Q: What does PBE+D3(BJ) give for rhombohedral ReSTe [R3m] (+1% equibiaxial strain in (0001))?
A: The average DOS within approximately ±0.2 eV of the Fermi level is 0.749 states/eV per atom, the average v_F is 3.188 10⁵ m/s, the ΔE vs. the undeformed cell is 1.504 meV per atom and the ⟨σ_∥⟩ (tension positive) is 1.247 GPa.

Q: What does PET-OMat-S+D3(BJ) (machine-learned potential) give for cubic rubidium hexabromostannate (-0.5% equibiaxial strain in (110))?
A: The ΔE vs. the undeformed cell is 0.155 meV per atom and the ⟨σ_∥⟩ (tension positive) is -0.143 GPa.

Task: estimate the DFT (PBEsol) result for orthorhombic TiTaRe2 [Pmmm] (+2% equibiaxial strain in (010)).
Answer: length of lattice vector a 3.184 Å, cell parameter along the b axis 4.280 Å, c-axis lattice parameter 4.593 Å, density 15.95 g/cm3, avg. NN distance r_NN 2.667 Å and shortest bond length from Ti to its first coordination sphere 2.667 Å

Experiment gives C (phase not stated) a density of 3.52 g/cm³ (single crystal, 298 K, listed as crystal).
Task: estimate the DFT-LDA result for C [Ia-3].
Answer: density 3.688 g/cm3, avg. NN distance r_NN 1.445 Å, length of lattice vector a 4.423 Å and mean bond length between the C site and its 4 nearest neighbours 1.569 Å